Computed values

Formula & Space group & Case & Theory & Remark & Result \\
\hline
ordered Ga$_{0.5}$Al$_{0.5}$O & R$\bar{3}$m & -1.2% uniaxial strain along [1-100] & mBEEF & - & N(E) within ~0.2 eV of E$_{F}$ 0.021 states/eV per atom; elastic strain energy 1.211 meV/atom; axial stress under uniaxial loading (tensile positive) -4.069 GPa \\
intermetallic ZrPt$_{2}$Ag & P4/mmm & - & DFT-r2SCAN & - & N(E) within ~0.2 eV of E$_{F}$ 0.270 states/eV per atom; avg. Fermi velocity v$_{F}$ 7.124 10⁵ m/s; direction-averaged ω$_{p}$ 4.765 eV; Drude plasma frequency for light polarized in the basal plane 5.141 eV; ħω_p,c 3.908 eV; direction-averaged ρλ 16.59 10⁻¹⁶ Ω m² \\
intermetallic ZrNi$_{5}$ & Cmmm & - & HISS & - & N(E) within ~0.2 eV of E$_{F}$ 0.300 states/eV per atom \\
Ga$_{3}$InN$_{3}$As & P3m1 & - & DFT-r2SCAN & - & N(E) within ~0.2 eV of E$_{F}$ 0.124 states/eV per atom \\
intermetallic Sc$_{2}$RuCd$_{2}$ & I4/mmm & - & r²SCAN+SOC & - & N(E) within ~0.2 eV of E$_{F}$ 0.372 states/eV per atom \\
yttrium gallium hydride YGaH$_{6}$ & R$\bar{3}$m & +2% biaxial strain in the (0001) plane & rVV10 & - & N(E) within ~0.2 eV of E$_{F}$ 0.079 states/eV per atom; elastic strain energy 3.189 meV/atom; ⟨σ$_{∥}$⟩ (tension positive) 3.111 GPa \\
intermetallic ZrAuCuIn & F$\bar{4}$3m & - & DFT-PBEsol & - & N(E) within ~0.2 eV of E$_{F}$ 0.360 states/eV per atom; avg. Fermi velocity v$_{F}$ 6.445 10⁵ m/s; G$_{H}$ 35.60 GPa; VRH-averaged elastic modulus E 98.34 GPa; elastic tensor component C$_{11}$ 157.1 GPa; elastic tensor component C$_{12}$ 128.6 GPa \\
Ti$_{2}$Mo$_{2}$GeSi & P4mm & on the lattice of Ti2V2GeSi & OFR2 & - & N(E) within ~0.2 eV of E$_{F}$ 0.588 states/eV per atom \\
barium copper sulfide Ba$_{2}$CuS$_{3}$ & Immm & - & DFT-r2SCAN & - & N(E) within ~0.2 eV of E$_{F}$ 0.113 states/eV per atom \\
magnesium scandium indium silicide MgScInSi & Pmmm & - & HSE12s & - & N(E) within ~0.2 eV of E$_{F}$ 0.383 states/eV per atom; avg. Fermi velocity v$_{F}$ 6.876 10⁵ m/s; G$_{H}$ 33.99 GPa; VRH-averaged elastic modulus E 87.69 GPa; Poisson's ratio ν$_{H}$ in the Hill approximation 0.290; polycrystalline longitudinal elastic wave velocity v$_{l}$ 5.054 km s⁻¹ \\
lithium palladium arsenide LiPd$_{5}$As & P4/mmm & - & DFT-PBEsol & doubtful & N(E) within ~0.2 eV of E$_{F}$ 0.473 states/eV per atom \\
intermetallic Sr$_{5}$Mg & P$\bar{6}$m2 & - & MS1 & - & N(E) within ~0.2 eV of E$_{F}$ 1.316 states/eV per atom \\
intermetallic MgTi$_{5}$ & P$\bar{6}$m2 & at 10 GPa & DFT-r2SCAN & - & N(E) within ~0.2 eV of E$_{F}$ 0.816 states/eV per atom \\
AuCu & R-3m & - & DFT-HSE06 & - & N(E) within ~0.2 eV of E$_{F}$ 0.245 states/eV per atom; avg. Fermi velocity v$_{F}$ 13.58 10⁵ m/s \\
intermetallic Mg$_{2}$NiAg & Fm$\bar{3}$m & - & DFT (LDA) & - & N(E) within ~0.2 eV of E$_{F}$ 0.409 states/eV per atom; avg. Fermi velocity v$_{F}$ 8.204 10⁵ m/s; G$_{H}$ 33.30 GPa; VRH-averaged elastic modulus E 89.35 GPa; elastic tensor component C$_{11}$ 109.9 GPa; elastic tensor component C$_{12}$ 86.14 GPa \\
Mn & R-3m & at 15 GPa & WC & - & N(E) within ~0.2 eV of E$_{F}$ 1.322 states/eV per atom; avg. Fermi velocity v$_{F}$ 3.091 10⁵ m/s \\
intermetallic ScIr$_{2}$Ga$_{2}$ & I4/mmm & - & DFT (LDA) & - & N(E) within ~0.2 eV of E$_{F}$ 0.535 states/eV per atom \\
intermetallic Rh$_{2}$PtAl$_{3}$ & P4/mmm & on the lattice of Rh2CuAl3 & LAK & - & N(E) within ~0.2 eV of E$_{F}$ 0.439 states/eV per atom \\
TaNb$_{3}$C$_{2}$Sb$_{2}$ & P3m1 & - & DFT-r2SCAN & - & N(E) within ~0.2 eV of E$_{F}$ 0.486 states/eV per atom \\
NbGeP & P4/nmm & - & DFT-PBEsol & - & N(E) within ~0.2 eV of E$_{F}$ 0.271 states/eV per atom; G$_{H}$ 85.17 GPa; VRH-averaged elastic modulus E 218.5 GPa; elastic tensor component C$_{11}$ 299.0 GPa; elastic tensor component C$_{12}$ 102.8 GPa; elastic tensor component C$_{13}$ 81.45 GPa \\
intermetallic Fe$_{4}$Ir & I4/m & +3% uniaxial strain along [110], other dimensions held & DFT-r2SCAN & - & N(E) within ~0.2 eV of E$_{F}$ 0.492 states/eV per atom; degree of spin polarisation around E$_{F}$ -27.78 %; maximum local spin moment 2.995 μB; elastic strain energy 9.162 meV/atom; axial stress under uniaxial loading (tensile positive) 7.559 GPa \\
scandium palladium germanide ScPdGe & P$\bar{6}$2m & - & DFT-r2SCAN & - & N(E) within ~0.2 eV of E$_{F}$ 0.536 states/eV per atom \\
HfTaS3Se & P3m1 & - & MN12-SX & - & N(E) within ~0.2 eV of E$_{F}$ 0.285 states/eV per atom \\
titanium nickel phosphide TiNi$_{2}$P$_{2}$ & I4/mmm & on the lattice of ScNi2P2 & DFT-PBEsol & - & N(E) within ~0.2 eV of E$_{F}$ 0.448 states/eV per atom; direction-averaged ω$_{p}$ 3.020 eV; Drude plasma frequency for light polarized in the basal plane 3.213 eV; ħω_p,c 2.592 eV; direction-averaged ρλ 19.38 10⁻¹⁶ Ω m²; basal-plane ρλ 16.98 10⁻¹⁶ Ω m² \\